Simulation summary

Formula  Symmetry  Case  Theory  Remark  Result
hexagonal SnFe3Nb2  P63/mmc  -  r²SCAN with spin–orbit coupling  -  orbital moments (spins along c, Nb) 0.002 μB; orbital moments (spins along c, Fe) 0.054 μB; orbital moments (spins along a, Fe) 0.058 μB
monoclinic In3AuLa3  C2/m  -  r²SCAN  -  field gradient Vzz (Au) 17.9 ×10²¹ V/m²; field gradient's asymmetry (Au) 0.19; quadrupole coupling size (Au) 237 MHz; highest NQR line (Au) 119 MHz
Fd-3m Bi2Sn2O7(110)/Fd-3m Gd2Ti2O7(110) heterostructure  -  -  r²SCAN+rVV10 with HSE06 band edges  4f levels left out  valence offset (film less substrate) 0.36 eV; conduction offset (film less substrate) -0.76 eV
hexagonal Co6HfP4  P-6m2  -  r²SCAN with spin–orbit coupling  -  orbital moments (spins along c, Hf) -0.014 μB
cubic Cs2CdFeC6N6  Fm-3m  electrons  HSE06 with spin–orbit coupling  -  Seebeck coefficient at 900 K (doping 1e+18 per cm³) -593 μV/K; Seebeck coefficient at 900 K (doping 1e+19 per cm³) -396 μV/K; Seebeck coefficient at 900 K (doping 1e+20 per cm³) -217 μV/K; Seebeck coefficient at 900 K (doping 1e+21 per cm³) -139 μV/K
monoclinic Rh2Ba8N  C2/m  -  r²SCAN+rVV10  -  mean Bader charge (Ba) 0.72 e; mean Bader charge (Rh) -1.98 e; mean Bader charge (N) -1.82 e
tetragonal Hf5Ba6S16  I4/mmm  electrons  r²SCAN with spin–orbit coupling  The undoped crystal's own electrons and holes change the coefficient by 10 μV/K or more up to 10¹⁸ per cm³ at 900 K, and the second set's often at heavier doping and lower temperature too. Those values hang on the gap, and on giving electrons and holes the same relaxation time. r2SCAN usually makes a gap too narrow. HSE06 gives these bands a gap of 1.32 eV  highest power factor over relaxation time (with a coefficient of at least 100 microvolt per K, 600 K) 9.1 ×10¹⁰ W/(m K² s); highest power factor over relaxation time (with a coefficient of at least 100 microvolt per K, 900 K) 20 ×10¹⁰ W/(m K² s)
monoclinic C7H7LiO4  P21/c  fluorine-for-oxygen substitution, Wyckoff position 4e at (0.07, 0.14, 0.79), chemical potentials fixed by the host's decomposition products  r²SCAN+rVV10 with HSE06 band edges  -  formation energy with Fermi level at valence band top (charge +1) -0.31 eV